First-principles data

Pd5GaP (P4/mmm); AM05; energy of formation: -0.60 eV/atom
Sn6CO2 (P-31m); r2SCAN; volume: 20.2 Å³/atom
ScCo2Sn (Pm-3m); PBEsol; transverse speed of sound in a polycrystal: 3.029 km/s; elastic Debye temperature: 411.2 K
Ge2Bi2Te5 (Cm); HSE06; computed smallest direct gap: 0.595 eV
MgIn7 (Fm-3m); SevenNet-l3i5 (machine-learned potential) (remark: without LO-TO splitting); top optical phonon: 92 cm-1
Ta2Au2C (R-3m); PBEsol; bulk modulus: 211 GPa
Mg4Sn2STe5 (P3m1); MACE-MPA-0 (machine-learned potential); volume: 27.4 Å³/atom
YFe2GeP (I4mm); r2SCAN; lattice constant a: 3.901 Å; lattice constant c: 9.649 Å; density: 6.881 g/cm³; mean distance to the nearest neighbour: 2.375 Å; shortest distance from Y to its first shell of neighbours: 3.017 Å; longest distance from Y to its first shell of neighbours: 3.901 Å